First-principles data

According to hybrid DFT (HSE06), W_i in Si (charge +1, spin 1/2, about C3v symmetry, nucleus: W with 10 Si at 2.43 to 2.79 Å, part of the defect and with the most spin) (remark: transition-metal guests' couplings missed their lab check; sensitive to the k-mesh; rough, as it's sensitive to the k-mesh; the orbital term is left out, and may be large; the isotropic part lacks core polarization; in a test radical the isotropic part was over 25% off the all-electron value) has an axial hyperfine parameter b for ¹⁸³W (with A∥ = a + 2b) of 9.61 MHz.
At the DD-PBE0 on HSE06 geometries level, W_i in gallium nitride (GaN) (charge +3, spin 1/2, about Cs symmetry, nucleus: W with 5 N at 1.97 to 2.49 Å and 1 Ga at 2.40 Å, part of the defect and with the most spin) (remark: transition-metal guests' couplings missed their lab check; the orbital term is left out, and may be large; the isotropic part lacks core polarization) shows an axial hyperfine parameter b for ¹⁸³W (with A∥ = a + 2b) of -29.4 MHz.
According to DD-PBE0 on HSE06 geometries, W_Ti in rutile TiO2 (charge +1, spin 1/2, about D2h symmetry, nucleus: W with 6 O at 1.91 to 1.98 Å, part of the defect and with the most spin) (remark: transition-metal guests' couplings missed their lab check; the orbital term is left out, and may be large; the isotropic part lacks core polarization) has an axial hyperfine parameter b for ¹⁸³W (with A∥ = a + 2b) of -26.2 MHz.
At the hybrid DFT (HSE06) level, W_i in m-HfO2 (charge -3, spin 1/2, about C1 symmetry, nucleus: W with 4 O at 2.09 to 2.23 Å and 6 Hf at 2.57 to 2.75 Å, part of the defect and with the most spin) (remark: transition-metal guests' couplings missed their lab check; this charge is never the stable one; the orbital term is left out, and may be large; the isotropic part lacks core polarization; in a test radical the isotropic part was over 25% off the all-electron value) shows an axial hyperfine parameter b for ¹⁸³W (with A∥ = a + 2b) of 23.8 MHz.